Computed values

We ran r²SCAN on Am2Ta2O7 in Fd-3m and found that its CIELAB lightness is 45, its a* value is -15, its CIELAB b* is -1 and its chroma in the CIE L*a*b* colour space is 15.

When Hf3Pd12Al in P4/mmm, No. 123 is calculated with r²SCAN, the CIELAB lightness is 82, the a* value is -3, the CIELAB b* is -2 and the chroma in the CIE L*a*b* colour space is 3.

We ran r²SCAN on La2Rh3Si in R-3m, No. 166 and found that its CIELAB lightness is 77, its a* value is 0.00, its CIELAB b* is 3 and its chroma in the CIE L*a*b* colour space is 3.

When ScHfAu2 in P4/mmm, No. 123 is calculated with r²SCAN, the CIELAB lightness is 69, the a* value is 7, the CIELAB b* is 12 and the chroma in the CIE L*a*b* colour space is 14.

When Ca2MgAu2Al3 in Cm, No. 8 is calculated with r²SCAN, the CIELAB lightness is 78, the a* value is -2, the CIELAB b* is -5 and the chroma in the CIE L*a*b* colour space is 6.

When SrMgGe in P-62m, No. 189 is calculated with r²SCAN, the CIELAB lightness is 80, the a* value is 1, the CIELAB b* is 4 and the chroma in the CIE L*a*b* colour space is 4.

We ran r²SCAN on Ti2Sn3 in Cmce, No. 64 and found that its CIELAB lightness is 78, its a* value is 0.00, its CIELAB b* is 3 and its chroma in the CIE L*a*b* colour space is 3.

When Zr2Ti3Rh in R-3m is calculated with r²SCAN, the CIELAB lightness is 81, the a* value is 2, the CIELAB b* is 2 and the chroma in the CIE L*a*b* colour space is 3.